First-principles data

Calculations on H2 adsorbed on a full inhibitor layer of 2,2,6,6-tetramethyl-3,5-heptanedione (enol) (bound by Hthd → C11H19O2* + ½ H2; 1.9 per nm²) on bare Ru(0001) (1.57 nm² cell) with RPBE//r²SCAN+rVV10 (remark: r2SCAN+rVV10 missed its lab check on layers' densities and losses) yield a molecular adsorption energy (negative if bound) of -0.12 eV.

Calculations on tetrakis(ethylmethylamido)hafnium adsorbed on β-Si3N4(0001) covered with Cl (6.0 nm⁻²) and NH (6.0 nm⁻²) (lateral cell area: 1.50 nm²) with r²SCAN+rVV10 (remark: not checked against measurements) yield a molecular adsorption energy (negative if bound) of -0.67 eV.

Calculations on H2 adsorbed on non-crystalline SiO2 with 4.1 OH nm⁻², on which O-H* + WCl5 → O-WCl4* + HCl has taken place (lateral cell area: 1.45 nm²) with rev-vdW-DF2//r²SCAN+rVV10 (remark: not checked against measurements; one patch of a glass that a learned potential made; the precursor's own reaction is doubtful; the slab has a lower form) yield a molecular adsorption energy (negative if bound) of -0.06 eV.

Calculations on MoCl5 adsorbed on a full inhibitor layer of diethyl disulfide (bound by Et2S2 → 2 C2H5S*; 2.8 per nm²), less one molecule per cell, on bare TiN(100) surface (lateral cell area: 1.78 nm²) with optB88-vdW//r²SCAN+rVV10 (remark: not checked against measurements; the adsorbed precursor is ionized, so this holds only at about one per cell) yield a molecular adsorption energy (negative if bound) of -1.77 eV.

Calculations on tetrakis(ethylmethylamido)hafnium adsorbed on Si(100)-(2×1), with one NH2 and one H on each dimer, and every NH2 on the same side of the row (1.18 nm² cell) with ωB97M-V//r²SCAN+rVV10 (remark: not checked against measurements; crowded by its periodic images) yield a molecular adsorption energy (negative if bound) of -1.12 eV.

With ωB97M-V//r²SCAN+rVV10, we obtain for tetrakis(dimethylamido)hafnium adsorbed on a full inhibitor layer of butyltrihydroxysilane (bound by Si(nBu)(OH)3 + OH* → SiC4H11O3* + H2O; 4.2 per nm²) on a-HfO2 with a surface OH coverage of 6.7 per nm² (lateral cell area: 1.19 nm²) (remark: not checked against measurements; one patch of a glass that a learned potential made; the reference layer relaxed to a lower form) a molecular adsorption energy (negative if bound) of -0.83 eV.

With rev-vdW-DF2//r²SCAN+rVV10, we obtain for SiH3(NSi2H6) adsorbed on a full inhibitor layer of aniline (bound by aniline → C6H6N* + ½ H2; 2.7 per nm²), less one molecule per cell, on clean (110) facet of W (lateral cell area: 1.48 nm²) (remark: not checked against measurements) a molecular adsorption energy (negative if bound) of -3.28 eV.

With optB88-vdW//r²SCAN+rVV10, we obtain for dicarbonyl(cyclopentadienyl)cobalt adsorbed on a full inhibitor layer of acetic acid (bound by AcOH → C2H3O2* + ½ H2; 6.7 per nm²), less one molecule per cell, on clean (111) facet of Cu (lateral cell area: 1.48 nm²) (remark: not checked against measurements) a molecular adsorption energy (negative if bound) of -0.78 eV.

With r²SCAN+rVV10, we obtain for Mo(CO)6 adsorbed on clean (111) facet of Ir (lateral cell area: 1.02 nm²) a molecular adsorption energy (negative if bound) of -0.58 eV.

With rev-vdW-DF2//r²SCAN+rVV10, we obtain for bis(ethylcyclopentadienyl)ruthenium adsorbed on a full inhibitor layer of butanethiol (bound by BuSH + OH* → C4H9S* + H2O; 3.8 per nm²), less one molecule per cell, on disordered RuO2 layer on Ru(0001), with 3.8 OH per nm² (a model of ruthenium's native oxide) (1.57 nm² cell) (remark: not checked against measurements; its electronic state is in doubt; one patch of a glass that a learned potential made; the reference layer relaxed to a lower form) a molecular adsorption energy (negative if bound) of -0.82 eV.

Calculations on MoCl5 adsorbed on a full inhibitor layer of butanethiol (bound by BuSH + OH* → C4H9S* + H2O; 3.1 per nm²), less one molecule per cell, on a-Ta2O5 with a surface OH coverage of 4.7 per nm² (lateral cell area: 1.27 nm²) with HSE06-D3(BJ)//r²SCAN+rVV10 (remark: not checked against measurements; one patch of a glass that a learned potential made; the slab has a lower form) yield a molecular adsorption energy (negative if bound) of -1.61 eV.

Calculations on bis(cyclopentadienyl)ruthenium adsorbed on a-InGaZnO4 with a surface OH coverage of 6.9 per nm² (lateral cell area: 1.16 nm²) with HSE06-D3(BJ)//r²SCAN+rVV10 (remark: not checked against measurements; one patch of a glass that a learned potential made; the slab has a lower form) yield a molecular adsorption energy (negative if bound) of -1.09 eV.

With rev-vdW-DF2//r²SCAN+rVV10, we obtain for tetrakis(dimethylamido)hafnium adsorbed on a full inhibitor layer of butanal (bound by butanal → C4H7O* + ½ H2; 5.4 per nm²) on clean (111) facet of Pt (lateral cell area: 1.67 nm²) (remark: not checked against measurements; the reference layer relaxed to a lower form) a molecular adsorption energy (negative if bound) of -0.53 eV.